Simulation summary

ZnLi₂SiSe₄ (I4̄)
functional: r²SCANh
magnetic moment: 0.0 μ_B/atom

V₂FeAg₃O₈ (C2/c)
functional: r²SCAN+U
magnetic moment: 0.0 μ_B/atom

indium oxyhydroxide (Pmn2₁)
functional: r2SCAN meta-GGA
magnetic moment: 0.0 μ_B/atom

YSi₃ (I4/mmm)
functional: r²SCAN+rVV10
magnetic moment: 0.0 μ_B/atom

Zn₂AgCu (P4/mmm)
functional: r2SCAN meta-GGA
magnetic moment: 0.0 μ_B/atom

MoLa₆O₁₂ (R3̄)
functional: r²SCAN+rVV10
magnetic moment: 0.0 μ_B/atom

Zn₂SrSb₂ (P3̄m1)
functional: vdW-DF-cx
magnetic moment: 0.0 μ_B/atom

Al₂TiSi (I4/mmm)
functional: r2SCAN meta-GGA
magnetic moment: 0.0 μ_B/atom

trimolybdenum silicide (P4₂/nbc)
functional: r2SCAN meta-GGA
magnetic moment: 0.0 μ_B/atom

Ti₃CBi (Pm3̄m)
functional: OFR2
magnetic moment: 0.0 μ_B/atom

In₅Se₈ (P4̄2m)
functional: r²SCAN+rVV10
remark: the magnetic order is undecided
magnetic moment: 0.1 μ_B/atom

IrZrGe (Pnma)
functional: r2SCAN meta-GGA
magnetic moment: 0.0 μ_B/atom

ZnCuAgSiTe₄ (I4̄)
functional: HSE06+D3
magnetic moment: 0.0 μ_B/atom

IrRhB (Pnma)
functional: r2SCAN meta-GGA
magnetic moment: 0.0 μ_B/atom

Zr₂Y₃Sb₃ (P4/mmm)
functional: r2SCAN meta-GGA
magnetic moment: 0.0 μ_B/atom

Ba₃Li₄As₄ (Immm)
functional: r²SCAN+rVV10
magnetic moment: 0.0 μ_B/atom